DFT results

Compound, Symmetry, Functional, Remark, "Energy of mixing ΔE_mix (reference states: Ti8In and Mn8In, both in space group I4/mmm) [meV per atom]"
Ti3Mn5In, "Imm2, orthorhombic", vdW-DF-cx, doubtful: it includes the strain energy of another functional's geometry, -140.0